Computed values

| formula | symmetry | theory | result |
|---|---|---|---|
| orthorhombic Dy1 Rh1 Zn1 | Pnma | DFT (r2SCAN) | wavelength (dip in reflectance) 440 nm; reflectance (dip in reflectance) 54 % |
| orthorhombic Au1 K1 Rb1 Sb1 | Ama2 | r2SCAN+rVV10 shifted to the HSE06 gap | calculated onset above band gap 0.35 eV; onset of direct absorption at 10 per μm 2.35 eV; direct absorption at 589 nm 2.0 per μm; efficiency of an ideal solar cell 0.5 μm thick by direct absorption 21.3 % |
| orthorhombic Se2 Ta3 | Aem2 | r2SCAN+rVV10 | electron density of states mass 1.8 m_e; effective density of conduction states at 300 K 5.8e+19 per cm³; distance to the next conduction band 0.02 eV; hole mass 0.77 m_e; hole density of states mass 1.9 m_e; effective density of valence states at 300 K 6.4e+19 per cm³ |
| C6H5Cl2NaO4S | P21/c | hybrid DFT (HSE06) | calculated least direct gap 4.79 eV; calculated band gap with spin-orbit coupling 4.79 eV |
| orthorhombic Au1 Ga4 Sr1 | Cmcm | DFT (r2SCAN) | nearest neighbours (Au–Ga) 2.55 Å; nearest neighbours (Ga–Ga) 2.69 Å; nearest neighbours (Sr–Ga) 2.98 Å |
| rhombohedral Au2 Sr3 | R-3 | DFT (r2SCAN) | absorption of a small sphere in water (400 to 700 nm) 59 μm²/μm³; absorption of a small sphere in water (700 to 1350 nm) 6.1 μm²/μm³ |
| tetragonal Ge3 La2 Rh4 Sb1 | P-4m2 | DFT (r2SCAN) | states at the Fermi level per eV per atom of its element (La 5d) 0.60; states at the Fermi level per eV per atom of its element (La 4f) 0.065; states at the Fermi level per eV per atom of its element (Rh 4d) 0.43; states at the Fermi level per eV per atom of its element (Ge 4s) 0.041; states at the Fermi level per eV per atom of its element (Ge 4p) 0.35; states at the Fermi level per eV per atom of its element (Sb 5s) 0.035 |
| hexagonal Al1 Ca1 Pt2 | P63/mmc | DFT (r2SCAN) | interband ε2 (3 eV) 7.1; interband ε2 (5 eV) 4.8 |